DFT results

formula; space group; method; optical permittivity ε_opt; lowest optical phonon frequency ω_opt(Γ) [cm-1]; wavenumber of the highest vibrational mode at the Brillouin zone center with TO–LO splitting [cm-1]
Cd₄Se₃S; #31; HSEsol; 5.89; 36; 289
BeMg₄Si₁₀O₂₅; #37; r2SCAN; 2.26; -5; 1276